bare Si(100), with buckled dimers (p(2×2)), reaction ZrCp(NMe2)3 → Zr(C5H5)(NMe2)2* + NMe2* (dissociative adsorption), 1.18 nm² cell / HSE06-D3(BJ)//r2SCAN+rVV10 (remark: crowded by its periodic images; its k-points omit Γ, so the gap may be too wide) / theoretical thin-slab Eg at the TS including surface states: 0.97 eV
α-cristobalite SiO₂(101) at a hydroxyl coverage of 4.9 nm⁻² (one OH per silanol Si), reaction O-GaMe2* + glycol → O-GaMe(OCH2CH2OH)* + CH4 (co-reactant's ligand exchange; following O-H* + GaMe3 → O-GaMe2* + CH4; the grafted Ga is bonded to one O and one OH of the surface), 1.63 nm² cell / HSE06-D3(BJ)//r2SCAN+rVV10 / theoretical band gap of the thin slab before the reaction step (surface states included): 6.05 eV / top of the slab's occupied states referenced to vacuum before the step: -7.37 eV / vacuum-aligned lowest empty level of the slab before the surface reaction: -1.32 eV / theoretical thin-slab Eg at the TS including surface states: 6.64 eV / theoretical band gap of the thin slab after the reaction step (surface states included, any gas-phase product removed): 6.31 eV / highest occupied level of the slab relative to the vacuum level after the reaction and removal of any gaseous product: -7.50 eV
β-Si3N4(0001) with 6.0 NH2 and 6.0 NH per nm², reaction N-H* + B(OiPr)3 → N-B(OiPr)2* + iPrOH (first ligand exchange), 1.50 nm² cell / HSE06-D3(BJ)//r2SCAN+rVV10 / theoretical band gap of the thin slab before the reaction step (surface states included): 4.14 eV / top of the slab's occupied states referenced to vacuum before the step: -4.87 eV / vacuum-aligned lowest empty level of the slab before the surface reaction: -0.73 eV / theoretical thin-slab Eg at the TS including surface states: 4.23 eV / theoretical band gap of the thin slab after the reaction step (surface states included, any gas-phase product removed): 4.12 eV / highest occupied level of the slab relative to the vacuum level after the reaction and removal of any gaseous product: -4.88 eV